Simulation summary

Within r2SCAN+rVV10, the trigonal La2O3(0001)/hexagonal Ru(0001) interface (remark: an idealized interface; this method failed its lab check) is found to have a high-frequency (clamped-ion) inverse interface capacitance of -0.8 m²/F and an interface contribution to EOT (frozen ions) of -0.3 Å. Within r2SCAN with HSE06 band edges, a La/AlSb(001) Schottky contact (remark: this method failed a lab check: a barrier's change between two contacts on one III–V crystal; this method failed a lab check: a barrier's change between two nitrides or other such compounds on Si or Ge) is found to have an E_c − E_F at the interface of 0.43 eV and an E_F − E_v at the interface of 1.14 eV. Within DFT (r2SCAN), interfacial H interstitial, NiSi(212) on Si(001) (0.56×10¹⁴ per cm²) (remark: a nearly equal site gives another shift; an idealized interface; this method failed its lab check) is found to have a dopant-induced shift of the electron Schottky barrier of 0.01 eV. Within DFT (r2SCAN), largely disordered Sr3Ir on top of amorphous HfO2 (remark: a learned potential made the glass; this method failed its lab check) is found to have an EWF of 3.446 eV. Within r2SCAN with HSE06 band edges, an ErAs/β-Ga2O3(001) Schottky contact (remark: this method failed its lab check; 4f levels left out) is found to have an E_c − E_F at the interface of -0.02 eV and an E_F − E_v at the interface of 4.21 eV. Within r2SCAN+rVV10 with HSE06 band edges, the cubic HfPdSn(110)/rhombohedral KDyS2(10-14) heterojunction (remark: 4f levels left out) is found to have a barrier height for holes going from HfPdSn to KDyS2 of 2.09 eV and a barrier height for electrons going from KDyS2 to HfPdSn of -0.49 eV. P6/mmm TaB2(10-11) on Pm-3m FeNi3(110) was studied in r2SCAN+rVV10, where its ideal work of separation equals 3.76 J/m^2, its closest atomic contact across the interface equals 1.90 Å and its Φ(TaB2) − Φ(FeNi3) equals 0.07 eV. Fm-3m ZrO2(111) on monolayer ZrS2 was studied in r2SCAN+rVV10 (remark: it rests on a soft mode; an idealized interface; this method failed its lab check), where its inverse interface capacitance 1/C_i (ions relaxed) equals 4.8 m²/F and its extra SiO₂-equivalent thickness with electronic and lattice screening equals 1.6 Å. the antifluorite Ir2P(110)/cubic RuSi(110) interface was studied in r2SCAN+rVV10 (remark: this method failed a lab check: work of separation), where its ideal work of separation equals 3.75 J/m^2. substitutional In at the SiO2/Si(001) interface, Si site, dimer model (1.69×10¹⁴ per cm²) was studied in DFT (r2SCAN) (remark: a nearly equal site gives another shift; includes band bending; an idealized interface; this method failed its lab check), where its upward shift of the SiO2 band edges relative to silicon caused by the dopant equals 0.26 eV. Within r2SCAN with HSE06 band edges, a ScIn3/AlN(10-10) Schottky contact (remark: this method failed its lab check) is found to have an E_c − E_F at the interface of 2.10 eV and an E_F − E_v at the interface of 3.50 eV. the MgCu2-type YPt2(111)/trigonal Ge2Sb2Te5(0001) interface was studied in r2SCAN+rVV10, where its closest atomic contact across the interface equals 2.57 Å and its dipole-induced potential shift at the interface equals -0.61 eV. the SnS/PdSe2 vdW heterojunction was studied in HSE06 with r2SCAN's spin-orbit shift, where its calculated E_g(PdSe2) equals 2.252 eV and its calculated E_g(SnS) equals 2.126 eV. Within DFT (r2SCAN), amorphous Ta0.8Sn0.2O2.4 on monolayer WSe2 (remark: a learned potential made the glass; this method failed its lab check) is found to have a density ρ of the insulating film of 6.670 g cm⁻³ and a gate dielectric optical permittivity ε_opt of 3.860. the rock-salt ThGe(100)/rhombohedral KSmS2(10-14) interface was studied in r2SCAN+rVV10, where its closest atomic contact across the interface equals 2.87 Å and its dipole-induced potential shift at the interface equals 0.76 eV. Within r2SCAN+rVV10, Fm-3m TaN(100) on I4/m Hf5Te4(110) is found to have an ideal work of separation of 1.42 J/m^2, a closest atomic contact across the interface of 2.15 Å and a Φ(TaN) − Φ(Hf5Te4) of -0.50 eV.